crystal  system  functional  remark  0 K bond dissociation energy [eV]
gas-phase dissociation VO(OMe)3 → V(OMe)3 + O  -  PBE0-D3(BJ)//ωB97X-D3(BJ)  not checked against measurements  5.90
the gas-phase dissociation WOF4(AsH3) → WOF3(AsH3) + F  -  PBE0-D3(BJ)//ωB97X-D3(BJ)  not checked against measurements  5.02
gas-phase dissociation Ti(MeCp)F3 → TiF3 + MeCp  -  ωB97M-V//ωB97X-D3(BJ)  not checked against measurements  3.00
gas-phase dissociation C4F10 → n-C4F9 + F  parent molecule: decafluorobutane  ωB97M-V//ωB97X-D3(BJ)  not checked against measurements  5.31
gas-phase dissociation SnMe2I → SnMeI + CH3  -  CCSD(T)//ωB97X-D3(BJ)  not checked against measurements  1.37
the gas-phase dissociation ZnMePh → ZnPh + CH3  -  r²SCAN-D4//ωB97X-D3(BJ)  not checked against measurements  2.93
the gas-phase dissociation Ga(OEt)2 → Ga(OEt) + OEt  -  r²SCAN-D4//ωB97X-D3(BJ)  not checked against measurements; a structure keeps a stray imaginary mode  1.56
gas-phase dissociation AlMeBr2 → AlMeBr + Br  -  r²SCAN-D4//ωB97X-D3(BJ)  not checked against measurements  4.32
gas-phase dissociation HfCl(NMe2) → Hf(NMe2) + Cl  -  ωB97M-V//ωB97X-D3(BJ)  not checked against measurements; the spin-orbit correction may lower a closed shell slightly too much  5.24
gas-phase dissociation ZrCpBr2 → ZrCpBr + Br  -  r²SCAN-D4//ωB97X-D3(BJ)  not checked against measurements  4.47
the gas-phase dissociation SbHBr2 → SbBr2 + H  -  CCSD(T)//ωB97X-D3(BJ)  not checked against measurements  2.58
splitting of TaF(g) into atomic tantalum and atomic fluorine  -  B2GP-PLYP-D3(BJ)//ωB97X-D3(BJ)  not checked against measurements; includes a large, rough spin-orbit shift; spin-contaminated; an atom's spin-orbit lowering may be too small  5.87
gas-phase dissociation Rh(NH2)(chd) → Rh(chd) + NH2  chd: 1,3-cyclohexadiene  PBE0-D3(BJ)//ωB97X-D3(BJ)  not checked against measurements  3.51
the gas-phase dissociation Si(NMe2)(OMe)2 → Si(OMe)2 + NMe2  -  CCSD(T)//ωB97X-D3(BJ)  not checked against measurements  1.96
gas-phase dissociation Si(O)Me → SiO + CH3  -  CCSD(T)//ωB97X-D3(BJ)  not checked against measurements  0.87
the gas-phase dissociation IrHF3 → IrHF2 + F  -  ωB97M-V//ωB97X-D3(BJ)  not checked against measurements  2.82
the gas-phase dissociation NsBu2 → CH3CH2CHNCH(CH3)CH2CH3 + CH3  parent molecule: di-sec-butylaminyl radical  CCSD(T)//ωB97X-D3(BJ)  not checked against measurements  0.77
unimolecular decomposition of TiCl₄(CO)(g) to TiCl₃(CO)(g) and Cl(g)  -  r²SCAN-D4//ωB97X-D3(BJ)  not checked against measurements  3.54
splitting of LiBr(g) into atomic lithium and atomic bromine  -  PBE0-D3(BJ)//ωB97X-D3(BJ)  not checked against measurements  4.06
unimolecular decomposition of TiCl₂(NH₂)(g) to TiCl(NH₂)(g) and Cl(g)  -  B2GP-PLYP-D3(BJ)//ωB97X-D3(BJ)  not checked against measurements  4.85
La(CF₃) + CF₃ dissociation channel of the isolated La(CF₃)₂ molecule  -  PBE0-D3(BJ)//ωB97X-D3(BJ)  not checked against measurements; the neutral has a lower form  3.14
gas-phase dissociation CuCp(PF3) → CuCp + PF3  -  r²SCAN-D4//ωB97X-D3(BJ)  not checked against measurements  2.39
the gas-phase dissociation GaCl2(AsH3) → GaCl2 + AsH3  -  CCSD(T)//ωB97X-D3(BJ)  not checked against measurements  0.33
the gas-phase dissociation In(SiH3) → In + SiH3  -  B2GP-PLYP-D3(BJ)//ωB97X-D3(BJ)  not checked against measurements  2.07